* hexagonal hafnium metal (Hf) [P6$_3$/mmc, #194], lanthanum diffusing by the vacancy mechanism, occupying the Hf lattice site, associated with a missing Hf atom: optB86b-vdW on r2SCAN geometries (remark: the same calculation in r2SCAN missed its lab check on differences between solutes) intrinsic diffusion activation energy (equilibrium vacancies) 2.95 eV, activation energy of diffusion at a fixed vacancy concentration 0.63 eV
* cubic hafnium(IV) carbide (HfC) [Fm$\bar{3}$m, #225], iridium diffusing by the vacancy mechanism, C sublattice, paired with V_C, rich limits at the elemental references or the onset of spontaneous vacancy formation, other compounds not considered: optB86b-vdW on r2SCAN geometries (remark: the same calculation in r2SCAN missed its lab check; diffusion in real samples may be far faster) activation energy of diffusion with equilibrium vacancies, Hf-rich 2.98 eV, activation energy of diffusion with equilibrium vacancies, C-rich 4.40 eV